Q: What does r²SCAN+rVV10 give for the reaction Si-CH3 + HBr → Si-Br + CH4 of one molecule with one Si-CH3 bond in non-crystalline SiC hydrogenated to 42 at.% H (cell formula Si40C44H60) (at one 1.89 Å bond picked for a low product, with the attacked Si bonded to 4 C, and the leaving C to 3 H and 1 Si at angles of 104°, 109° and 122° to the bond, with the molecule beside it, before it reacts) (remark: the glass is a bond-switching model)?
A: The attacked-Si Bader charge is 2.78 e, the Bader charge on the leaving C atom is -0.74 e, the partial charge (Bader) on the molecule's Br is -0.25 e and the net Bader charge on the transferring H is 0.20 e.

Task: estimate the r²SCAN+rVV10 result for the reaction Si-N + H2S → Si-SH + H-N of one molecule with one Si-N bond in amorphous SiOCN with 11% H (modelled as Si40O40N18C10H14) (at one 1.74 Å bond picked as typical, with the attacked Si bonded to 3 O and 1 N, and the leaving N to 1 H and 2 Si at angles of 107° and 139° to the bond, in the product) (remark: the glass is a bond-switching model; the attacked bond doesn't fully break).
Answer: attacked-Si Bader charge 3.10 e, Bader charge on the leaving N atom -1.65 e, partial charge (Bader) on the molecule's S -0.60 e and net Bader charge on the transferring H 0.48 e

Task: estimate the r²SCAN+rVV10 result for the reaction Si-H + HBr → Si-Br + H2 of one molecule with one Si-H bond in hydrogenated amorphous silicon, with 10% H (modelled as H12Si108) (at one 1.5 Å bond picked for a low product, with the attacked Si bonded to 1 H and 3 Si, and the leaving H to 1 Si, before the molecule comes) (remark: a learned potential made the glass).
Answer: attacked-Si Bader charge 0.71 e and Bader charge on the leaving H atom -0.63 e

Q: What does r²SCAN+rVV10 give for the reaction Si-N + HCl → Si-Cl + H-N of one molecule with one Si-N bond in Si2N2O in the amorphous state (in the product, for one typical 1.76 Å Si–N bond, with the attacked Si bonded to 1 O and 3 N and the leaving N to 3 Si at 134° and 139° to the bond) (remark: a learned potential made the glass)?
A: The attacked-Si Bader charge is 3.05 e, the Bader charge on the leaving N atom is -1.96 e, the partial charge (Bader) on the molecule's Cl is -0.76 e and the net Bader charge on the transferring H is 0.42 e.

Task: estimate the r²SCAN+rVV10 result for the reaction Si-C + HCl → Si-Cl + H-C of one molecule with one Si-C bond in amorphous silicon oxycarbide with 9% C and no H (modelled as Si42C10O64) (at one 1.97 Å bond picked for a low transition state, with the attacked Si bonded to 2 O and 2 C, and the leaving C to 4 Si at angles of 84°, 104° and 129° to the bond, with the molecule beside it, before it reacts) (remark: the glass is a bond-switching model).
Answer: attacked-Si Bader charge 3.02 e, Bader charge on the leaving C atom -2.68 e, partial charge (Bader) on the molecule's Cl -0.33 e and net Bader charge on the transferring H 0.33 e

Task: estimate the r²SCAN+rVV10 result for the reaction Si-O + HCl → Si-Cl + H-O of one molecule with one Si-O bond in borophosphosilicate glass with three B and two P to 14 Si (modelled as Si28B6P4O75) (at one 1.61 Å bond picked as typical, with the attacked Si bonded to 4 O, and the leaving O to 2 Si at an angle of 147° to the bond, with the molecule beside it, before it reacts) (remark: the glass is a bond-switching model).
Answer: attacked-Si Bader charge 3.27 e, Bader charge on the leaving O atom -1.64 e, partial charge (Bader) on the molecule's Cl -0.39 e and net Bader charge on the transferring H 0.37 e

Task: estimate the r²SCAN+rVV10 result for the reaction Si-O + HBr → Si-Br + H-O of one molecule with one Si-O bond in organosilicate glass (SiCOH) with CH3/Si = 1/3 (Si30C10O55H30 model) (product structure from scission of a representative 1.61 Å bond in a 138° Si–O–Si bridge, target Si originally bound to 4 O, departing O to 2 Si) (remark: the glass is a bond-switching model).
Answer: attacked-Si Bader charge 3.13 e, Bader charge on the leaving O atom -1.47 e, partial charge (Bader) on the molecule's Br -0.68 e and net Bader charge on the transferring H 0.64 e

Q: What does r²SCAN+rVV10 give for the reaction Si-O + H2O → Si-OH + H-O of one molecule with one Si-O bond in TiSi2O6 in the amorphous state (one 1.66 Å Si–O bond chosen for a low transition state, attacked Si bonded to 4 O, leaving O bonded to 1 Si and 1 Ti at 142° to the bond, with the molecule alongside before reaction) (remark: a learned potential made the glass; other bonds change too)?
A: The attacked-Si Bader charge is 3.26 e, the Bader charge on the leaving O atom is -1.31 e, the partial charge (Bader) on the molecule's O is -1.42 e and the net Bader charge on the transferring H is 0.70 e.

Task: estimate the r²SCAN+rVV10 result for the reaction Si-O + HBr → Si-Br + H-O of one molecule with one Si-O bond in MgSiO3 in the amorphous state (at one 1.64 Å bond picked for a low transition state, with the attacked Si bonded to 4 O, and the leaving O to 2 Si and 1 Mg at angles of 124° and 130° to the bond, before the molecule comes) (remark: a learned potential made the glass).
Answer: attacked-Si Bader charge 3.24 e and Bader charge on the leaving O atom -1.66 e

Task: estimate the r²SCAN+rVV10 result for the reaction Si-C + CH3OH → Si-OCH3 + H-C of one molecule with one Si-C bond in amorphous SiBCN with 8 at.% H (Si28B24N54C8H10 model) (at one 1.77 Å bond picked for a low product, with the attacked Si bonded to 2 N and 1 C, and the leaving C to 1 B and 2 Si at angles of 110° and 117° to the bond, before the molecule comes) (remark: the glass is a bond-switching model).
Answer: attacked-Si Bader charge 2.78 e and Bader charge on the leaving C atom -2.62 e

Task: estimate the r²SCAN+rVV10 result for the reaction Si-O + HBr → Si-Br + H-O of one molecule with one Si-O bond in Si36O75H6 model of amorphous SiO2 with a 1:6 OH-to-Si ratio (one 1.61 Å bond taken as typical, in a 170° Si–O–Si linkage with 4 O on the attacked Si and 2 Si on the leaving-group O, reactant state with the molecule nearby) (remark: the glass is a bond-switching model).
Answer: attacked-Si Bader charge 3.27 e, Bader charge on the leaving O atom -1.64 e, partial charge (Bader) on the molecule's Br -0.11 e and net Bader charge on the transferring H 0.15 e

Q: What does r²SCAN+rVV10 give for the reaction Si-O + HCl → Si-Cl + H-O of one molecule with one Si-O bond in amorphous Al2SiO5 (at one 1.61 Å bond picked as typical, with the attacked Si bonded to 4 O, and the leaving O to 2 Si at an angle of 144° to the bond, before the molecule comes) (remark: a learned potential made the glass)?
A: The attacked-Si Bader charge is 3.25 e and the Bader charge on the leaving O atom is -1.64 e.

Q: What does r²SCAN+rVV10 give for the reaction Si-O + NH3 → Si-NH2 + H-O of one molecule with one Si-O bond in glassy SiO2 of low density (product structure from scission of a representative 1.63 Å bond in a 127° Si–O–Si bridge, target Si originally bound to 4 O, departing O to 2 Si) (remark: the glass is a bond-switching model)?
A: The attacked-Si Bader charge is 3.22 e, the Bader charge on the leaving O atom is -1.51 e, the partial charge (Bader) on the molecule's N is -1.59 e and the net Bader charge on the transferring H is 0.66 e.

Task: estimate the r²SCAN+rVV10 result for the reaction Si-O + HBr → Si-Br + H-O of one molecule with one Si-O bond in glassy SiO_x at x = 1.75 (Si40O70 structural model) (at one 1.63 Å bond picked for a low transition state, with the attacked Si bonded to 3 O and 1 Si, and the leaving O to 2 Si at an angle of 129° to the bond, at the transition state) (remark: the glass is a bond-switching model; the highest of 2 saddles).
Answer: attacked-Si Bader charge 2.38 e, Bader charge on the leaving O atom -1.53 e, partial charge (Bader) on the molecule's Br -0.67 e and net Bader charge on the transferring H 0.68 e

Task: estimate the r²SCAN+rVV10 result for the reaction Si-O + HCl → Si-Cl + H-O of one molecule with one Si-O bond in amorphous HfSiO4 (at one 1.65 Å bond picked as typical, with the attacked Si bonded to 4 O, and the leaving O to 1 Si and 2 Hf at angles of 125° and 137° to the bond, with the molecule beside it, before it reacts) (remark: a learned potential made the glass).
Answer: attacked-Si Bader charge 3.24 e, Bader charge on the leaving O atom -1.48 e, partial charge (Bader) on the molecule's Cl -0.37 e and net Bader charge on the transferring H 0.36 e

Task: estimate the r²SCAN+rVV10 result for the reaction Si-O + NH3 → Si-NH2 + H-O of one molecule with one Si-O bond in CaMgSi2O6 in the amorphous state (before gas exposure, at one 1.7 Å bond chosen for a low TS, where the attacked Si is 5-fold coordinated by O and the leaving O is 2-fold coordinated by Si with a bond angle of 126°) (remark: a learned potential made the glass).
Answer: attacked-Si Bader charge 3.25 e and Bader charge on the leaving O atom -1.63 e